We ran r²SCAN on P on the O site ($\mathrm{P_{O}}$) in α-Ga$_2$O$_3$ (charge +5, P relaxed off the site, like an interstitial beside a vacancy) and found that its on-site force constant of P along the softest direction is 6.0 eV/Å², its on-site IFC of P (intermediate axis) is 36.3 eV/Å² and its on-site force constant of P along the stiffest direction is 50.5 eV/Å².